Computed values

* Ac3LuO6 (space group Cm): GGA-PBEsol transverse speed of sound in a polycrystal 1.951 km/s, elastic Debye temperature 254.0 K
* Li2CaBr4 (space group No. 12): LDA (remark: doubtful: it includes the strain energy of another functional's geometry) formation energy -2.01 eV per atom